DFT results

Q: What does GGA-PBEsol give for Cs2AuAsI6 (P4/mmm) (P4/mmm order with 67% unlike pairs)?
A: The calculated E_g is 0.00 eV.

Q: What does MACE-MPA-0+D3(BJ) (machine-learned potential) give for Ba3Pb2O7 (I4/mmm)?
A: The bulk modulus K is 89 GPa.

Task: estimate the GGA-PBE result for tetragonal CaMoO2S (P4/mmm, no. 123).
Answer: density of states within about 0.2 eV of the Fermi energy 0.466 states/eV per atom

Q: What does GGA-PBE give for rhombohedral B2AsSb (R3m, no. 160)?
A: The volume per atom is 16.2 Å³ per atom.

Task: estimate the r²SCAN+rVV10 result for monoclinic NiPS4 (C2/m, no. 12).
Answer: volume per atom 19.0 Å³ per atom

Task: estimate the GGA-PBE result for cubic ZnTe ((001) biaxial strain, ε = +0.5%).
Answer: strain energy 0.225 meV/atom and average in-plane stress (tensile positive) 0.305 GPa

Q: What does PET-OMat-S (machine-learned potential) give for α-LiFeO2-type LiInO2 ((001) biaxial strain, ε = +1.2%)?
A: The strain energy is 2.125 meV/atom and the average in-plane stress (tensile positive) is 2.477 GPa.

Task: estimate the PBE+D4 result for rhombohedral In2CTe (R3m, no. 160).
Answer: lowest q = 0 optical phonon frequency ν_opt (minus sign if imaginary) 51.72 1/cm

Q: What does GGA-PBEsol give for InF3 (R-3c) (remark: doubtful)?
A: The lattice constant a is 5.406 angstrom.
In the lab, InF3 (R-3c) shows a = 5.419, c = 14.43 Å (VF3 type).

Task: estimate the PET-OMat-S (machine-learned potential) result for orthorhombic Ga2PAs (Pmn2_1, no. 31).
Answer: volume per atom 22.3 Å³ per atom

Task: estimate the GGA-PBEsol result for MgGeAs2 (I-42d).
Answer: volume per atom 24.6 Å³ per atom

Q: What does MACE-MPA-0 (machine-learned potential) give for an atomically thin sheet of Nb4Te3SSe4 (uniaxial strain of +3.2% parallel to the shortest primitive vector)?
A: The strain energy is 1.321 meV/atom and the 2D uniaxial stress σ (positive in tension) is 0.866 N/m.